## the gas-phase reaction Bi(OiPr)3 + NH3 → Bi(NH2)(OiPr)2 + iPrOH
PBE0-D3(BJ) results
remark: not checked against measurements; the saddle lies below the separated products; the barrier from the reactants' complex may be much higher
one-step enthalpic barrier at 298 K, measured from the isolated reactants: 34.0 kJ mol⁻¹
activation entropy ΔS‡ at 298 K and 1 bar, elementary step, referenced to the isolated reactants: -139 J/(mol K)

## P at a (10-13)[1-210] STGB in hcp Ru, on Ru sites, solute coverage 1.5 atoms/nm²
PBEsol + Landauer transport results
remark: the same calculation in r2SCAN missed its lab check on pure metals' clean boundaries; may not be converged
solute contribution to the specific grain boundary resistance: 0.087 fΩ m²
RA product: 0.407 fΩ m²
mean probability of electron backscattering at the interface: 41.6 %
Landauer–Büttiker conductance per unit area: 1.023 ×10¹⁵ S/m²

## near-interface Ga dangling bond with three N back-bonds at Al2O3/Al0.25Ga0.75N(0001), distance from interface 1 0.8 Å, within Al0.25Ga0.75N, (0001) Ga-face in contact with Al2O3
r2SCAN meta-GGA results
remark: one site in one model; shallow levels aren't counted
stable defect charge at EF − EV = 0, with EV that of Al0.25Ga0.75N: 1 e
stable charge state at the CBM of Al0.25Ga0.75N: -1 e

## amorphous MoO3 with 4.1 OH/nm² (model of the native oxide on Mo), MoCl5 adsorbed on a full inhibitor layer of 3-hexyne (bound by hexyne + H* → C6H11*; 2.7 per nm²), less one molecule per cell,, supercell area 1.46 nm², p_gas = 10 Pa
transition-state theory on r2SCAN+rVV10 results
remark: not checked against measurements; one patch of a glass that a learned potential made; with estimated vibrations
log10 of the equilibrium fractional coverage by the intact molecule at 400 °C, ignoring reactions: -8.5

## InGaZnO4 quenched into the amorphous state at 270 K ps⁻¹, In atom (bonded to 6 O at 2.16 to 2.23 Å), defect-free quenched configuration #1
LAK on r2SCAN geometries results
remark: such values missed their lab check, which had only other elements; a learned potential made the glass
QCC C_Q for In-115: 153 MHz

## Ir(CH2CHCH2)(CO)3(ads) on IrSi(011) (b < a < c setting) with outermost Si layer
optB88-vdW//rev-vdW-DF2 results
remark: the same calculation in rev-vdW-DF2 missed its lab check on binding energies
G_ads (harmonic), 10 Pa, 200 °C: -1.17 eV
G_ads (harmonic), 10 Pa, 300 °C: -0.83 eV
G_ads (harmonic), 10 Pa, 400 °C: -0.50 eV

## otherwise uncovered silicon (001) surface with 2×1 periodicity, reaction CH3* + H* → CH4(g) (recombinative desorption) at neighbouring atoms of two dimers in one row (Si-CH3 and Ge-H), periodic surface cell, 2.36 nm²
r2SCAN+rVV10 results
ΔZPE‡: -0.11 eV
zero-point energy correction to the reaction energy to the separated products: 0.01 eV

## the gas-phase reaction Ga(iPr)3 + H2O → Ga(iPr)2(OH) + C3H8
ωB97M-V//PBE0-D3(BJ) results
remark: not checked against measurements; the barrier from the reactants' complex may be much higher
one-step enthalpic barrier at 298 K, measured from the isolated reactants: 38.7 kJ mol⁻¹
GTS − ΣG(separated reactants) at 298 K and 1 bar, one step: 85 kJ mol⁻¹
GTS − ΣG(separated reactants) at 500 K and 1 bar, one step: 116 kJ mol⁻¹
GTS − ΣG(separated reactants) at 700 K and 1 bar, one step: 146 kJ mol⁻¹

## a-In–Ga–Zn–O with cation ratio In:Ga:Zn = 2:1:1, O atom (bonded to 1 In, 1 Ga and 1 Zn; 2.82 Å from the defect) at interstitial H (charge +1; as a hydroxyl; nearest metals Zn at 2.2 Å, Ga at 2.4 Å, Zn at 2.4 Å, In at 2.6 Å and In at 2.8 Å)
HSE06 on r2SCAN geometries results
remark: such values missed their lab check; a learned potential made the glass
¹⁷O C_Q: 4.83 MHz

## LiTaO3 (space group R3c), LiNbO3-type structure, in tension along [10-11], other stresses relaxed
r2SCAN meta-GGA results
strain perpendicular to both the pulling direction and [-12-10] at 12.5% axial extension: -0.6 %

## reaction chd* → cyclo[CH2CHCHCHCHCH]* + H* on Si-terminated Mo5Si3(110), chd: 1,3-cyclohexadiene
RPBE//rev-vdW-DF2 results
remark: not checked against measurements
ΔEr (each adsorbed species calculated separately): 0.30 eV

## diamond cubic Si (space group Fd-3m), Mn on Si's site, charge 0, spin 3/2, about C3v symmetry, nucleus: Si with 3 Si at 2.33 to 2.34 Å and 1 Mn at 2.42 Å, 2.42 Å from the atom with the most spin
HSE06 hybrid DFT results
remark: may be spin-contaminated; the isotropic part lacks core polarization
²⁹Si isotropic hf coupling (Axx + Ayy + Azz)/3: 18.1 MHz
A_dip(²⁹Si) (A∥ = A_iso + 2A_dip): -0.73 MHz

## an isolated pair of neutral Sc and Zr atoms, lowest electronic state found, spin-unrestricted
scalar-relativistic LDA results
remark: unlike r2SCAN's
number of unpaired electrons (nα − nβ) at r = 2.2 Å: 1

## isolated Cu atom on suspended defect-free single-layer h-BN, strained 6% biaxially in tension
HSE06+rVV10 on r2SCAN+rVV10 geometries results
remark: not checked against measurements
activation energy for penetration of the sheet from the site where it lands: 3.98 eV

## Nb at the Σ13 (510)[001] symmetric tilt grain boundary in bcc Mo, substituting for Mo 3.0 Å from the boundary plane, one solute atom per 0.76 nm²
r2SCAN meta-GGA results
remark: this method missed its lab check
solute segregation energy, referenced to a substitutional site in bulk Mo (negative values favour segregation): 0.15 eV

## L12 Al3Lu(111) with one adsorbed O atom per cell, 120 Å² surface cell
PBEsol + Boltzmann transport results
remark: the same calculation in r2SCAN missed its lab check on pure metals
complement of the specularity parameter, 1 - p (0 for specular scattering): 0.712
(ρ − ρ_bulk)·d per surface of a thick film: 15.10 μΩ cm nm
σ_diff per defect: 10.7 Å²
increase in ρt over the clean surface, normalized to 1 defect per nm²: 2.27 μΩ cm nm